Simulation summary

At the harmonic transition-state theory on optB88-vdW//rev-vdW-DF2 level, SiF2I2* dissociation to SiFI2* + F* on Si-terminated PtSi(011) (cell axes ordered b < a < c) (remark: the same calculation in rev-vdW-DF2 missed its lab check on barriers; a lower path, on which other bonds change too, may exist; further bonds break past the saddle) shows a log10 of the forward rate constant in s⁻¹ (200 °C) of 5.9, a log10 of the forward rate constant in s⁻¹ (300 °C) of 7.1, a log10 of the forward rate constant in s⁻¹ (400 °C) of 8.0, a log10 of the backward rate constant in s⁻¹ (300 °C, per site at unit coverages) of -4.0 and a log10 of the reaction probability per collision from the gas (300 °C) of -5.0.
At the r2SCAN+rVV10 level, one N2 molecule in vitreous SiO2 (at one cell's bottleneck, in a ring of 7 Si and 7 O atoms, centred 2.08 Å from the nearest atom of the undisturbed glass, closest contact N to O 2.65 Å, at the transition state) (remark: a learned potential made the glass) shows a harmonic wavenumber of the guest with the glass held still (highest mode) of 2490 cm-1, a harmonic wavenumber of the guest with the glass held still (2nd highest mode) of 270 cm-1, a harmonic wavenumber of the guest with the glass held still (3rd highest mode) of 210 cm-1, a harmonic wavenumber of the guest with the glass held still (4th highest mode) of 190 cm-1 and a harmonic wavenumber of the guest with the glass held still (5th highest mode) of 150 cm-1.
According to ωB97M-V//r2SCAN+rVV10, PH3 adsorbed on fluorinated β-Ga2O3(010) with 2.9 terminal and 8.7 bridging F per nm² (coverage 0.73 per nm², intact) (remark: not checked against measurements; the surface is metastable, as it has a lower form; a bond of the surface opens) has an adsorption energy (negative if bound) of -1.36 eV.
At the r2SCAN+rVV10 + harmonic transition-state theory on rescaled rev-vdW-DF2 geometries and vibrations level, inward diffusion of F at the Si-terminated C54-TiSi2(111) surface (axes a < b < c, the most weakly bound atom of an adsorbed layer of 10.3 F atoms/nm² (7 per cell), with the others left on the surface, from its most stable site up to 2.15 Å deep to that 2.15 to 4.3 Å deep) (remark: not checked against measurements; the clean surface is partly reconstructed; the layer reconstructs the surface, and other reconstructions may be lower; the saddle leads to a state with a displaced host atom) shows a log10 of the rate constant in s⁻¹ (200 °C) of 8.7, a log10 of the rate constant in s⁻¹ (300 °C) of 9.4 and a log10 of the rate constant in s⁻¹ (400 °C) of 9.9.
At the GGA-PBEsol level, single-layer SnTe with the SnS-type structure (at -2% biaxial strain, relaxed from a polar start) (remark: not checked against measurements; it has no polar well) shows a valence band maximum relative to the vacuum above of -3.718 eV and a conduction band minimum relative to the vacuum above of -3.303 eV.
At the harmonic transition-state theory on rev-vdW-DF2 level, CH3I_ads → CH3_ads + I_ads on aluminum-terminated theta-phase CuAl2(001) (remark: this method missed its lab check on barriers) shows a log10 of the forward rate constant in s⁻¹ (200 °C) of 6.3, a log10 of the forward rate constant in s⁻¹ (300 °C) of 7.3, a log10 of the forward rate constant in s⁻¹ (400 °C) of 8.0, a log10 of the backward rate constant in s⁻¹ (300 °C, per site at unit coverages) of -7.2 and a log10 of the reaction probability per collision from the gas (300 °C) of -3.1.
According to ωB97M-V/SMD//B3LYP-D4 with 12 explicit outer waters, Ag(H2O)4+ + C2H7NO = Ag(C2H7NO)(H2O)+ + 3 H2O (in water) (ligand, in any protonation state: ethanolamine) (remark: this method missed its lab check; the method's mean absolute error on like measurements is 1.8 log units) has a log10 of the binding constant at 25 °C of 2.7 and a standard Gibbs energy of reaction at 25 °C of -15.4 kJ/mol.
According to CCSD(T)//ωB97X-D3(BJ), the gas-phase ion-pair formation e⁻ + SiMe(NH2)3 → SiMe(NH2)2⁺ + NH2⁻ + e⁻ (remark: not checked against measurements) has a thermochemical threshold energy at 0 K of 9.50 eV.
According to LDA, polar o-ZrO2 with 6.25% of the cations replaced by Ge ((111) film at -1% biaxial strain, one quasi-random Zr30Ge2O64 cell, lowest unconstrained path found for polarization reversal in 32 formula units) (remark: not checked against measurements; the path passes a structure below both polar states) has a switching barrier of 3.2 meV per formula unit.
At the optB88-vdW//rev-vdW-DF2 level, H2 adsorbed on the Rh(111) surface precovered with 13.9 × 10^14 H atoms/cm² (1.01 nm² cell) (remark: the same calculation in rev-vdW-DF2 missed its lab check on clean surfaces) shows an adsorption energy (negative if bound) of -0.10 eV.
At the r2SCAN+rVV10 with HSE06 band edges level, Ta at an interstitial site in zinc blende aluminum antimonide (remark: a lower state may be missing; spin-orbit coupling matters here, and is left out; less sure for a partly filled d or f shell) shows a transition level above valence band (+2/+1) of 0.66 eV, a transition level below conduction band (+2/+1) of 1.10 eV, a transition level above valence band (+1/0) of 1.06 eV, a transition level below conduction band (+1/0) of 0.69 eV, a transition level above valence band (0/-1) of 1.43 eV and a transition level below conduction band (0/-1) of 0.33 eV.
According to r²SCAN, an In atom (bonded to 5 O; to 6 O without the defect; 3.20 Å from the defect) at interstitial H (charge -1; as a hydroxyl; nearest metals Zn at 2.6 Å, In at 2.8 Å, In at 2.9 Å, In at 3.1 Å and In at 3.1 Å) in a-In–Ga–Zn–O with cation ratio In:Ga:Zn = 5:1:3 (remark: such values missed their lab check, which had only other elements; a learned potential made the glass; metals trap two of the electrons, and in HSE06 such forms are almost never as stable as charge +1; includes a lasting rearrangement of the glass) has a quadrupole coupling C_Q of ¹¹⁵In of -325 MHz and a field-gradient asymmetry η of 0.37.
At the transition-state theory on r2SCAN+rVV10 level, a lone ruthenium adatom on a pseudomorphic Mo monolayer film on W(110) (remark: not checked against measurements; the added element's arrangement is assumed) shows a rate per path of hopping in the easiest direction (25 °C) of 0.58 s⁻¹, a rate per path of hopping in the easiest direction (100 °C) of 190 s⁻¹, a rate per path of hopping in the easiest direction (250 °C) of 140000 s⁻¹ and a rate per path of hopping in the easiest direction (400 °C) of 5.4e+06 s⁻¹.
At the PBEsol on rescaled r2SCAN geometries (VASP) level, one Zr atom replacing Si at a (6,2) stacking fault (double Shockley type) on the (0001) plane of silicon carbide (P6_3mc) (4H polytype, Zhdanov numbers counted towards the Si face, charge 0) (remark: not checked against measurements) shows a segregation energy (on the site nearest the fault plane, negative if bound, from the bulk's cubic site) of 0.169 eV and a segregation energy (on the lowest site near the fault, negative if bound, from the bulk's cubic site) of 0.164 eV.
According to r2SCAN+rVV10//rev-vdW-DF2, the reaction MoCpN(CO)* → MoCp(CO)* + N* on Mo(110) (remark: the same calculation in rev-vdW-DF2 missed its lab check) has an activation barrier from the adsorbed reactant of 0.84 eV.
According to LDA on r2SCAN+rVV10 geometries, (0001)-oriented wurtzite Al0.67Sc0.33N between shorted (111)-oriented aluminum electrodes (12 cation planes thick, ordered alloy with zigzag chains of the rarer cation, fcc Al strained to fit the film, abrupt single-domain model) (remark: not checked against measurements; an electrode reconstructed) has an out-of-plane electric field in the film (negative if it opposes the polarization) of 0.6 MV/cm.